DFT results

Crystal & Case & Method & Remark & Polar displacement of the metals along the metal-oxygen chain axis [Å] \\
\hline
single-layer NbOI2 sheet with the NbOI2-type lattice & ε = +4% along the M–O chain direction, halogen-bridged axis held fixed, relaxed from a polar initial structure & r2SCAN+rVV10 & this method missed its lab check & 0.243 \\